Computed values

## interface-adjacent H interstitial in the Al₂O₃/Al₀.₂₅Ga₀.₇₅N(0001) heterostructure, 4.6 Å into the amorphous Al2O3 from interface 2, the N face, (000-1), of Al0.25Ga0.75N against Al2O3, bonded to 1 O at charge +1, bonded to 2 Al at charge -1
TASK results
remark: one site in one model; one charge is only metastable; its depth differs with its charge; the same calculation in HSE06 missed its lab check
+1/0 CTL relative to the Al₀.₂₅Ga₀.₇₅N VBM: 4.48 eV

## interstitial H near the SiO₂/Al₀.₂₅Ga₀.₇₅N interfaces on both polar faces, 2.4 Å into the amorphous SiO2 from interface 1, the metal face, (0001), of Al0.25Ga0.75N against SiO2, bonded to 1 O at charge +1, bonded to 1 Al + 1 Si at charge -1
r2SCAN meta-GGA results
remark: one site in one model; a metastable level in HSE06; the H stays a proton, with its electrons on the stack's own atoms; its depth differs with its charge; the same calculation in HSE06 missed its lab check
0/-1 CTL relative to the Al₀.₂₅Ga₀.₇₅N VBM: 1.12 eV